DFT results

1. BiZnF6 (#148): DFT (r2SCAN) reflectance (450 nm) 3 %, reflectance (550 nm) 28 %, reflectance (633 nm) 15 %, reflectance (650 nm) 13 %
2. BaBi2Sb (#12): r2SCAN+rVV10 reflectance (450 nm) 55 %, reflectance (550 nm) 53 %, reflectance (633 nm) 55 %, reflectance (650 nm) 56 %
3. CuGe (#194): DFT (r2SCAN) reflectance (450 nm) 82 %, reflectance (550 nm) 82 %, reflectance (633 nm) 82 %, reflectance (650 nm) 82 %
4. Zr4CuP (#124): DFT (r2SCAN) reflectance (450 nm) 51 %, reflectance (550 nm) 59 %, reflectance (633 nm) 59 %, reflectance (650 nm) 59 %
5. K2CrI4 (#139): r2SCAN+U+rVV10 reflectance (450 nm) 10 %, reflectance (550 nm) 9 %, reflectance (633 nm) 8 %, reflectance (650 nm) 8 %
6. CaPtAg (#63): DFT (r2SCAN) reflectance (450 nm) 45 %, reflectance (550 nm) 52 %, reflectance (633 nm) 58 %, reflectance (650 nm) 58 %
7. YSc4Mg2 (#65): DFT (r2SCAN) reflectance (450 nm) 47 %, reflectance (550 nm) 51 %, reflectance (633 nm) 56 %, reflectance (650 nm) 57 %
8. ZrCuAgZn (#216): DFT (r2SCAN) reflectance (450 nm) 46 %, reflectance (550 nm) 41 %, reflectance (633 nm) 48 %, reflectance (650 nm) 50 %
9. La2MgIr4As3 (#115): DFT (r2SCAN) reflectance (450 nm) 47 %, reflectance (550 nm) 46 %, reflectance (633 nm) 46 %, reflectance (650 nm) 46 %
10. Co7Ni9 (Pm-3m): DFT (r2SCAN) reflectance (450 nm) 62 %, reflectance (550 nm) 60 %, reflectance (633 nm) 58 %, reflectance (650 nm) 60 %
11. NiZn3 (#221): DFT (r2SCAN) reflectance (450 nm) 56 %, reflectance (550 nm) 47 %, reflectance (633 nm) 44 %, reflectance (650 nm) 42 %
12. SrRhIrB2 (#119): DFT (r2SCAN) reflectance (450 nm) 36 %, reflectance (550 nm) 36 %, reflectance (633 nm) 37 %, reflectance (650 nm) 37 %
13. RhPdZnSn (#216): DFT (r2SCAN) reflectance (450 nm) 33 %, reflectance (550 nm) 40 %, reflectance (633 nm) 43 %, reflectance (650 nm) 45 %
14. Ca2ZrTaN4 (#10): DFT (r2SCAN) reflectance (450 nm) 27 %, reflectance (550 nm) 16 %, reflectance (633 nm) 10 %, reflectance (650 nm) 8 %
15. Yb2Cu4As3 (P-62m): DFT (r2SCAN) reflectance (450 nm) 46 %, reflectance (550 nm) 42 %, reflectance (633 nm) 37 %, reflectance (650 nm) 36 %
16. TiPdZn (#164): DFT (r2SCAN) reflectance (450 nm) 44 %, reflectance (550 nm) 56 %, reflectance (633 nm) 58 %, reflectance (650 nm) 58 %